Relaxed structures from a DFT study of interstitial O at the As core of the Lomer edge dislocation in GaAs (F-43m)

They can include metastable forms and reference structures, such as a clean host or a free molecule. Learned potentials proposed many of the starting structures, and made any amorphous part.

The host after the guest has left (280 As and 280 Ga atoms), relaxed in r2SCAN:
560
Lattice="19.9079 -20.1493 -2.0116 19.9108 20.1493 1.9971 0 0 16.0337" pbc="T T T"
Ga 19.929 -18.005 -0.016
As 22.03 -16.568 -0.014
As 18.058 -16.504 -0.015
Ga 24.437 -12.292 -0.011
Ga 20.456 -12.24 -0.006
Ga 16.557 -12.13 -0.008
Ga 12.633 -11.971 -0.008
As 26.513 -10.9 -0.01
As 22.467 -10.807 -0.009
As 10.617 -10.661 -0.003
As 14.642 -10.667 -0.009
As 18.544 -10.742 -0.008
Ga 8.617 -6.667 -0.001
Ga 12.605 -6.668 -0.009
Ga 16.518 -6.556 -0.01
Ga 20.398 -6.464 -0.013
Ga 24.405 -6.461 -0.012
Ga 28.458 -6.436 0.015
Ga 32.595 -6.436 0.014
As 10.614 -5.363 -0.004
As 6.709 -5.221 -0.001
As 14.517 -5.22 -0.006
As 18.376 -5.03 -0.009
As 22.345 -5.014 -0.016
As 26.381 -4.975 -0.02
As 34.671 -4.976 -0.021
Ga 9.389 -1.243 -0.005
Ga 11.825 -1.245 -0.001
Ga 5.532 -0.823 -0.004
Ga 15.687 -0.822 -0.006
Ga 1.508 -0.736 -0.007
Ga 19.72 -0.736 -0.012
Ga 23.782 -0.691 -0.023
Ga 37.271 -0.69 -0.03
Ga 27.871 -0.635 -0.039
Ga 33.186 -0.635 -0.042
As 30.526 -4.998 0.074
As 19.529 -19.399 1.995
Ga 18.286 -15.099 1.993
Ga 22.25 -15.148 1.991
As 24.341 -13.751 1.99
As 20.326 -13.67 1.992
As 16.478 -13.506 1.995
Ga 22.475 -9.36 1.992
Ga 26.499 -9.421 2.002
Ga 10.614 -9.32 2
Ga 14.639 -9.323 1.995
Ga 18.552 -9.348 1.993
As 8.602 -8.007 2.004
As 12.63 -8.007 1.997
As 16.592 -7.923 1.995
As 20.491 -7.888 1.993
As 24.481 -7.928 1.992
As 28.503 -7.922 2.01
Ga 10.605 -4.033 2.001
Ga 6.825 -3.86 2.005
Ga 14.393 -3.859 1.997
Ga 18.181 -3.619 1.995
Ga 22.162 -3.588 1.992
Ga 26.247 -3.526 1.989
Ga 34.807 -3.526 1.987
Ga 30.528 -3.397 1.996
As 8.78 -2.519 1.998
As 12.438 -2.52 2.006
As 5.099 -2.214 2.001
As 16.123 -2.212 2
As 20.07 -2.141 1.995
As 24.087 -2.11 1.99
As 36.963 -2.11 1.984
As 28.242 -2.026 1.989
As 32.812 -2.026 1.986
Ga 8.176 1.901 1.998
Ga 13.042 1.9 2.003
Ga 4.04 2.094 1.999
Ga 17.186 2.092 2
Ga 21.211 2.142 1.993
Ga 25.152 2.193 1.972
Ga 35.903 2.195 1.963
Ga 28.794 2.687 1.991
Ga 32.262 2.688 1.99
As 10.614 3.091 2.001
As 14.994 3.45 2.004
As 6.233 3.455 1.997
As 19.109 3.576 2.001
As 23.085 3.642 1.997
As 26.773 3.945 1.993
As 34.283 3.947 1.988
As 30.528 4.287 1.989
Ga 8.601 7.704 2.002
Ga 12.632 7.703 2.003
Ga 16.703 7.853 2.005
Ga 20.685 7.905 2.008
Ga 24.586 8.017 2
Ga 28.51 8.177 1.993
As 10.617 9.22 2.003
As 14.628 9.247 2.003
As 18.674 9.337 2.006
As 22.598 9.403 2.003
As 26.502 9.481 1.999
Ga 24.619 13.591 1.999
Ga 16.738 13.687 1.999
Ga 20.742 13.683 1.997
As 18.796 15.133 1.991
As 22.762 15.116 1.997
Ga 19.929 -18.005 4.005
As 22.03 -16.568 3.997
As 18.059 -16.504 4.002
Ga 24.43 -12.301 3.995
Ga 20.454 -12.24 3.991
Ga 16.557 -12.129 3.998
Ga 12.633 -11.971 4.004
As 26.505 -10.916 3.996
As 22.466 -10.808 3.993
As 10.617 -10.661 4.003
As 14.642 -10.667 3.999
As 18.544 -10.741 3.996
Ga 8.617 -6.667 4.009
Ga 12.605 -6.668 4.001
Ga 16.518 -6.555 3.999
Ga 20.395 -6.467 3.999
Ga 24.4 -6.469 3.998
Ga 28.473 -6.403 3.998
Ga 32.581 -6.403 3.997
As 10.614 -5.363 4.006
As 6.71 -5.221 4.008
As 14.516 -5.22 4.003
As 18.376 -5.029 4.001
As 22.342 -5.018 4
As 26.375 -4.979 3.998
As 34.677 -4.98 3.997
As 30.526 -4.883 3.998
Ga 9.389 -1.243 4.004
Ga 11.826 -1.245 4.008
Ga 5.532 -0.824 4.006
Ga 15.688 -0.822 4.004
Ga 1.511 -0.74 4.007
Ga 19.717 -0.74 4.002
Ga 23.763 -0.699 4.001
Ga 37.291 -0.698 3.994
Ga 27.841 -0.63 3.999
Ga 33.215 -0.629 3.996
As 7.736 0.518 4.002
As 13.487 0.515 4.009
As 3.657 0.693 4.005
As 17.57 0.691 4.006
As 21.611 0.749 4.003
As 25.646 0.828 4.002
As 35.408 0.83 3.993
As 29.285 1.352 3.998
As 31.771 1.353 3.997
Ga 10.615 4.619 4.005
Ga 6.399 4.898 4.003
Ga 14.829 4.895 4.007
Ga 18.888 4.997 4.006
Ga 22.857 5.047 4.005
Ga 26.68 5.309 4
Ga 34.376 5.311 3.995
Ga 30.528 5.581 3.997
As 8.58 6.193 4.003
As 12.652 6.192 4.005
As 16.798 6.392 4.006
As 20.816 6.474 4.007
As 24.666 6.641 4.003
As 28.519 6.847 3.999
As 32.537 6.848 3.995
Ga 10.618 10.719 4.01
Ga 14.644 10.727 4.014
Ga 18.666 10.786 4.006
Ga 22.589 10.798 4.004
Ga 26.501 10.826 4.003
As 12.641 12.227 4.021
As 16.662 12.219 4.004
As 24.549 12.223 4.003
As 20.65 12.257 4.002
Ga 22.954 16.528 4.001
Ga 18.979 16.56 3.999
As 21.068 18.007 3.997
As 19.526 -19.396 6.012
Ga 18.31 -15.071 5.993
Ga 22.259 -15.143 6
As 20.344 -13.654 5.993
As 24.347 -13.748 6
As 16.483 -13.501 5.999
Ga 18.552 -9.351 6.002
Ga 22.474 -9.363 5.999
Ga 26.499 -9.422 5.992
Ga 10.614 -9.322 6.009
Ga 14.64 -9.325 6.004
As 8.602 -8.009 6.012
As 12.63 -8.009 6.005
As 16.592 -7.924 6.004
As 20.49 -7.89 6.004
As 24.479 -7.93 6.002
As 28.502 -7.922 5.985
Ga 10.606 -4.033 6.01
Ga 6.825 -3.86 6.014
Ga 14.393 -3.859 6.006
Ga 18.181 -3.619 6.006
Ga 22.162 -3.588 6.007
Ga 26.247 -3.526 6.008
Ga 34.807 -3.526 6.007
Ga 30.528 -3.398 6
As 8.78 -2.519 6.006
As 12.439 -2.52 6.015
As 5.099 -2.214 6.011
As 16.123 -2.212 6.009
As 20.07 -2.141 6.009
As 24.087 -2.11 6.011
As 36.963 -2.11 6.004
As 28.242 -2.027 6.008
As 32.812 -2.027 6.006
Ga 8.176 1.901 6.008
Ga 13.042 1.899 6.012
Ga 4.039 2.094 6.011
Ga 17.186 2.092 6.011
Ga 21.211 2.142 6.014
Ga 25.153 2.192 6.031
Ga 35.903 2.196 6.022
Ga 28.795 2.687 6.005
Ga 32.262 2.688 6.004
As 10.614 3.091 6.01
As 14.994 3.449 6.013
As 6.233 3.455 6.007
As 19.109 3.576 6.013
As 23.085 3.642 6.013
As 26.773 3.945 6.007
As 34.283 3.947 6.002
As 30.528 4.287 6.005
Ga 8.6 7.697 6.008
Ga 12.633 7.696 6.009
Ga 16.71 7.845 6.01
Ga 20.686 7.905 6.005
Ga 24.586 8.018 6.006
Ga 28.51 8.177 6.005
As 10.617 9.211 6.009
As 14.636 9.232 6.009
As 18.675 9.336 6.007
As 22.598 9.404 6.007
As 26.502 9.481 6.006
Ga 24.62 13.591 6.008
Ga 16.744 13.678 6.009
Ga 20.745 13.679 6.008
As 18.799 15.129 6.007
As 22.763 15.116 6.006
As 30.526 -4.998 7.922
Ga 19.951 -17.99 8.014
As 22.05 -16.56 8.004
As 18.109 -16.458 7.995
Ga 24.439 -12.291 8.004
Ga 20.459 -12.237 8.003
Ga 16.559 -12.133 8.008
Ga 12.635 -11.973 8.013
As 26.515 -10.9 8.005
As 22.469 -10.806 8.003
As 10.617 -10.662 8.013
As 14.644 -10.669 8.008
As 18.544 -10.743 8.006
Ga 8.617 -6.668 8.017
Ga 12.605 -6.669 8.009
Ga 16.519 -6.557 8.008
Ga 20.398 -6.465 8.01
Ga 24.405 -6.463 8.007
Ga 28.458 -6.436 7.981
Ga 32.595 -6.437 7.981
As 10.614 -5.364 8.014
As 6.709 -5.222 8.016
As 14.517 -5.221 8.011
As 18.377 -5.03 8.01
As 22.345 -5.015 8.015
As 26.38 -4.977 8.016
As 34.671 -4.977 8.015
Ga 9.389 -1.243 8.013
Ga 11.825 -1.245 8.017
Ga 5.532 -0.823 8.016
Ga 15.688 -0.822 8.013
Ga 1.508 -0.736 8.021
Ga 19.72 -0.736 8.016
Ga 23.782 -0.691 8.024
Ga 37.271 -0.69 8.018
Ga 27.87 -0.635 8.036
Ga 33.186 -0.634 8.033
As 7.737 0.519 8.011
As 13.486 0.516 8.019
As 3.658 0.694 8.016
As 17.569 0.692 8.017
As 21.614 0.752 8.021
As 29.287 1.358 8.012
As 31.771 1.36 8.012
Ga 10.615 4.621 8.013
Ga 6.403 4.9 8.011
Ga 14.825 4.896 8.016
Ga 18.879 5.002 8.015
Ga 22.832 5.074 8.004
Ga 26.677 5.314 8.015
Ga 34.379 5.317 8.009
Ga 30.528 5.572 8.023
As 8.582 6.195 8.013
As 12.649 6.194 8.015
As 16.791 6.396 8.017
As 20.798 6.49 8.008
As 24.661 6.645 8.008
As 28.521 6.845 8.009
As 32.535 6.847 8.005
Ga 10.618 10.719 8.008
Ga 14.645 10.727 8.004
Ga 18.668 10.783 8.013
Ga 22.589 10.795 8.013
Ga 26.5 10.824 8.012
As 12.641 12.226 7.997
As 16.663 12.217 8.014
As 24.548 12.222 8.012
As 20.651 12.255 8.013
Ga 22.954 16.528 8.012
Ga 18.979 16.56 8.014
As 21.068 18.007 8.011
As 25.65 0.848 8.059
As 35.405 0.851 8.051
Ga 30.526 -3.516 9.87
As 19.555 -19.388 10.012
Ga 18.317 -15.068 10.01
Ga 22.265 -15.139 10.009
As 24.353 -13.742 10.009
As 20.349 -13.65 10.009
As 16.481 -13.506 10.012
Ga 18.553 -9.352 10.011
Ga 22.477 -9.362 10.01
Ga 26.51 -9.408 10.01
Ga 10.614 -9.322 10.017
Ga 14.641 -9.325 10.012
As 8.601 -8.009 10.021
As 12.631 -8.01 10.014
As 16.593 -7.925 10.012
As 20.491 -7.892 10.012
As 24.482 -7.928 10.011
As 28.513 -7.903 10.009
Ga 10.605 -4.033 10.017
Ga 6.823 -3.861 10.021
Ga 14.394 -3.86 10.013
Ga 18.186 -3.617 10.014
Ga 22.183 -3.573 10.02
Ga 26.276 -3.505 10.031
Ga 34.777 -3.504 10.03
As 8.779 -2.52 10.014
As 12.439 -2.521 10.023
As 5.098 -2.214 10.02
As 16.125 -2.212 10.018
As 20.075 -2.14 10.02
As 24.105 -2.091 10.039
As 28.358 -2.135 9.954
As 32.693 -2.134 9.952
As 36.945 -2.091 10.033
Ga 8.183 1.902 10.016
Ga 13.036 1.901 10.021
Ga 4.054 2.099 10.018
Ga 17.172 2.096 10.018
Ga 21.19 2.156 10.023
Ga 28.764 2.677 10.026
Ga 32.294 2.679 10.025
As 10.614 3.093 10.018
As 6.243 3.458 10.015
As 14.985 3.452 10.022
As 19.09 3.583 10.02
As 23.036 3.686 10.006
As 26.745 3.943 10.006
As 34.312 3.947 10
As 30.528 4.259 10.017
Ga 8.602 7.704 10.016
Ga 12.631 7.703 10.017
Ga 16.701 7.854 10.019
Ga 20.683 7.907 10.016
Ga 24.584 8.014 10.017
Ga 28.509 8.175 10.014
As 10.617 9.22 10.016
As 14.627 9.248 10.018
As 18.672 9.338 10.018
As 22.597 9.402 10.017
As 26.501 9.479 10.016
Ga 24.619 13.59 10.017
Ga 16.739 13.685 10.018
Ga 20.742 13.681 10.019
As 18.797 15.132 10.022
As 22.762 15.115 10.016
Ga 25.063 2.234 10.097
Ga 35.994 2.239 10.088
Ga 19.952 -17.99 12.009
As 22.051 -16.559 12.014
As 18.109 -16.458 12.026
Ga 24.44 -12.29 12.014
Ga 20.459 -12.237 12.017
Ga 16.559 -12.133 12.015
Ga 12.635 -11.973 12.017
As 26.516 -10.898 12.015
As 22.47 -10.805 12.015
As 10.617 -10.663 12.021
As 14.644 -10.669 12.016
As 18.545 -10.743 12.016
Ga 8.617 -6.668 12.025
Ga 12.605 -6.669 12.017
Ga 16.52 -6.556 12.016
Ga 20.399 -6.466 12.016
Ga 24.408 -6.463 12.015
Ga 28.501 -6.399 12.015
Ga 32.552 -6.399 12.014
As 10.614 -5.364 12.022
As 6.709 -5.222 12.024
As 14.517 -5.221 12.019
As 18.378 -5.031 12.017
As 22.347 -5.019 12.017
As 26.39 -4.986 12.015
As 34.661 -4.987 12.014
As 30.526 -4.888 12.014
Ga 9.39 -1.245 12.02
Ga 11.824 -1.247 12.024
Ga 29.268 -1.122 12.014
Ga 31.786 -1.122 12.013
Ga 5.541 -0.822 12.023
Ga 15.679 -0.821 12.02
Ga 1.525 -0.728 12.024
Ga 19.703 -0.727 12.019
Ga 23.81 -0.594 12.018
Ga 37.243 -0.592 12.01
As 7.743 0.52 12.019
As 13.481 0.517 12.027
As 3.673 0.698 12.022
As 17.555 0.695 12.023
As 21.586 0.759 12.021
As 25.678 0.901 12.019
As 35.378 0.906 12.009
As 29.274 1.351 12.015
As 31.785 1.352 12.014
Ga 10.615 4.624 12.022
Ga 6.407 4.903 12.02
Ga 14.821 4.9 12.025
Ga 18.873 5.006 12.024
Ga 22.826 5.077 12.021
Ga 26.68 5.305 12.017
Ga 34.376 5.308 12.011
Ga 30.529 5.569 12.014
As 8.584 6.2 12.022
As 12.648 6.199 12.023
As 16.786 6.401 12.025
As 20.793 6.494 12.024
As 24.663 6.64 12.02
As 28.521 6.842 12.016
As 32.535 6.844 12.012
Ga 10.618 10.728 12.018
Ga 14.634 10.74 12.023
Ga 18.665 10.784 12.023
Ga 22.588 10.794 12.022
Ga 26.499 10.823 12.02
As 12.63 12.246 12.02
As 16.66 12.219 12.022
As 24.547 12.221 12.02
As 20.649 12.254 12.022
Ga 22.949 16.53 12.02
Ga 18.959 16.576 12.027
As 21.064 18.008 12.022
Ga 25.062 2.234 13.941
Ga 35.994 2.239 13.931
As 19.526 -19.396 14.01
Ga 18.311 -15.072 14.028
Ga 22.262 -15.141 14.019
As 20.344 -13.653 14.025
As 24.35 -13.744 14.018
As 16.483 -13.501 14.024
Ga 18.552 -9.352 14.02
Ga 22.477 -9.362 14.02
Ga 26.509 -9.408 14.019
Ga 10.614 -9.322 14.024
Ga 14.641 -9.325 14.019
As 8.602 -8.009 14.029
As 12.63 -8.009 14.022
As 16.593 -7.925 14.021
As 20.491 -7.891 14.02
As 24.482 -7.928 14.02
As 28.513 -7.902 14.021
Ga 10.605 -4.033 14.025
Ga 6.823 -3.86 14.03
Ga 14.394 -3.86 14.022
Ga 18.186 -3.617 14.02
Ga 22.183 -3.573 14.013
Ga 26.277 -3.504 13.999
Ga 34.777 -3.503 13.997
As 8.779 -2.52 14.023
As 12.439 -2.521 14.031
As 5.098 -2.214 14.025
As 16.125 -2.212 14.024
As 20.074 -2.14 14.018
As 24.106 -2.091 13.995
As 36.944 -2.091 13.989
Ga 8.183 1.903 14.024
Ga 13.036 1.901 14.029
Ga 4.054 2.099 14.026
Ga 17.172 2.096 14.026
Ga 21.189 2.157 14.018
Ga 28.764 2.677 14.004
Ga 32.294 2.679 14.003
As 10.614 3.094 14.027
As 6.243 3.459 14.024
As 14.984 3.453 14.031
As 19.089 3.584 14.03
As 23.035 3.686 14.037
As 26.745 3.943 14.027
As 34.312 3.947 14.022
As 30.528 4.258 14.011
Ga 8.604 7.707 14.027
Ga 12.63 7.706 14.027
Ga 16.7 7.856 14.029
Ga 20.682 7.908 14.03
Ga 24.584 8.014 14.023
Ga 28.509 8.175 14.018
As 10.617 9.226 14.027
As 14.626 9.249 14.028
As 18.671 9.339 14.03
As 22.597 9.402 14.027
As 26.501 9.479 14.024
Ga 24.618 13.591 14.025
Ga 16.735 13.685 14.026
Ga 20.741 13.681 14.025
As 18.794 15.129 14.024
As 22.761 15.115 14.023
As 28.359 -2.133 14.076
As 32.692 -2.135 14.075
Ga 30.526 -3.518 14.16
As 7.737 0.519 16.026
As 13.486 0.516 16.034
As 3.659 0.694 16.027
As 17.569 0.692 16.029
As 21.614 0.752 16.019
As 25.65 0.848 15.978
As 35.404 0.851 15.969
As 29.287 1.359 16.017
As 31.77 1.36 16.016
Ga 10.615 4.624 16.032
Ga 6.405 4.903 16.029
Ga 14.824 4.899 16.034
Ga 18.877 5.004 16.033
Ga 22.832 5.074 16.039
Ga 26.677 5.314 16.019
Ga 34.379 5.317 16.014
Ga 30.528 5.572 16.005
As 8.583 6.199 16.031
As 12.649 6.198 16.032
As 16.789 6.4 16.035
As 20.798 6.49 16.039
As 24.661 6.645 16.032
As 28.521 6.845 16.023
As 32.535 6.846 16.019
Ga 10.618 10.728 16.035
Ga 14.634 10.741 16.031
Ga 18.665 10.784 16.033
Ga 22.588 10.795 16.031
Ga 26.5 10.824 16.027
As 12.63 12.246 16.032
As 16.66 12.219 16.031
As 24.548 12.222 16.028
As 20.65 12.254 16.029
Ga 22.949 16.53 16.026
Ga 18.959 16.577 16.02
As 21.064 18.008 16.02
